[RPBE] Zr diffusion along the Σ3 (112)[1-10] symmetric tilt grain boundary in fcc Cu (remark: the same calculation in r2SCAN missed its lab check): segregation energy relative to the most stable site in bulk Cu (negative = favourable) = -0.56 eV